r2SCAN+D4 gives a sheet of SiS2 (two layers, turned 180°, S over a deeper S) an interlayer binding energy Eb of the two sheets of 0.237 J m⁻².
DFT-LDA gives a 2D sheet of BSe (two layers, parallel, Se over B) an interlayer binding energy Eb of the two sheets of 0.116 J m⁻².